formula	space group	functional	result
NiIn₈As₇S₃₂	C2, #5	r²SCAN+rVV10	mass per unit volume 3.52 g/cm³; formation energy with respect to competing phases 143 meV per atom; cohesive energy (E_coh) 3.31 eV per atom
NbZnAl₂	P4/mmm, #123	r2SCAN meta-GGA	mass per unit volume 5.76 g/cm³; cohesive energy (E_coh) 4.11 eV per atom; DOS(EF) 0.367 per eV per atom